## cubic AlAs in #216, [211] tensile deformation with full transverse and shear relaxation
DFT-r2SCAN results
d(Al–As) of the most stretched bond at tensile strain ε = 12.5%: 2.644 Å
d(Al–As) of the most stretched bond at tensile strain ε = 15%: 2.701 Å
d(Al–As) of the most stretched bond at tensile strain ε = 17.5%: 2.768 Å
d(Al–As) of the most stretched bond at tensile strain ε = 20%: 2.857 Å
d(Al–As) of the most stretched bond at tensile strain ε = 22.5%: 2.954 Å